- amorphous Si3N4 with 4.3 NH2 and 4.3 NH per nm² versus amorphous SiO2 with 4.1 OH per nm², initial uptake of MoCl5 after the inhibitor trimethoxy(propyl)silane (100 Pa; a full layer wherever it stays), precursor at 10 Pa: transition-state theory on HSE06-D3(BJ)//r2SCAN+rVV10 (no better than guessing on published processes) (remark: r2SCAN+rVV10 missed its lab check on sticking probabilities; first steps on ideal surfaces, not a film's selectivity; one patch of a glass that a learned potential made; the slab has a lower form; this approach missed its lab check on selectivity; uptake on Si3N4 may be too high; uptake on SiO2 may be too low) log10 of the relative uptake rate, Si3N4 vs. SiO2, at 250 °C 0.3, log10 of the relative uptake rate, Si3N4 vs. SiO2, at 400 °C 1.1, log10 of the relative uptake rate, Si3N4 vs. SiO2, at 550 °C 1.6